At the r2SCAN level, Cr substituting for Pb (6-fold site) in Pb3O4 (P42/mbc) (1 in 12) shows a net spin moment of the cell of 2 μB and a largest spin moment on one atom of 1.839 μB.
According to HSE06, a (010)-oriented surface of BaMo2F8 (#71) (4.2 Å thick film) (remark: not the ground state) has an electron affinity of 2.79 eV.
According to PBEsol, a (11-20)-oriented surface of ordered Cd0.2Zn0.8S0.4Te0.6 (#160) (4.2 Å thick film) has a surface energy of 0.26 J/m².
According to r2SCAN, a (11-20)-oriented surface of ZnHfN2 (#156) (4.8 Å thick film) has a surface energy of 1.84 J/m².